formula, space group, system, method, remark, result
CaSb2Te4, R-3m, holes, HSE06 + SOC, -, thermopower at room temperature for a doping level of 1e+21 cm⁻³ 18 μV K⁻¹
H₆IrLi₃, No. 62, hole-type charge carriers, HSE06 + SOC, -, thermopower at room temperature for a doping level of 1e+21 cm⁻³ 93 μV K⁻¹
Sb₂Se₂Te, No. 166, electron carriers, HSE06 + SOC, -, thermopower at room temperature for a doping level of 1e+19 cm⁻³ -188 μV K⁻¹
Al₂BaSi₂, No. 63, electron carriers, r²SCAN + SOC, "The undoped crystal's own electrons and holes change the coefficient by 10 μV/K or more up to 10²¹ per cm³ at 300 K, up to 10²¹ at 600 K and up to 10²¹ at 900 K, and the second set's often at heavier doping and lower temperature too. Those values hang on the overlap, and on giving electrons and holes the same relaxation time. r2SCAN can close a real gap", thermopower at room temperature for a doping level of 1e+18 cm⁻³ -6 μV K⁻¹